[r²SCAN] Li7TaO6 (R3, #146): heat of formation = -2.38 eV per atom